Calculated properties

DFT-r2SCAN predicts that Lu5Ir3 [P63/mcm, No. 193] has a spectral reflectance R(λ) at 450 nm of 54 %, a spectral reflectance R(λ) at 550 nm of 52 %, a spectral reflectance R(λ) at 633 nm of 60 % and a spectral reflectance R(λ) at 650 nm of 60 %.
DFT-r2SCAN gives CaMg3Al2 [C2/m, No. 12] a spectral reflectance R(λ) at 450 nm of 74 %, a spectral reflectance R(λ) at 550 nm of 72 %, a spectral reflectance R(λ) at 633 nm of 71 % and a spectral reflectance R(λ) at 650 nm of 71 %.